r2SCAN meta-GGA gives H(i) in tetragonal Ca5Pd2Ge (I4/mcm) a H binding energy (one added atom) of 1.02 eV, a relaxation volume of one H interstitial of -4.2 Å3 and a change in total magnetic moment of the cell on adding one H atom of -1.85 Bohr magnetons.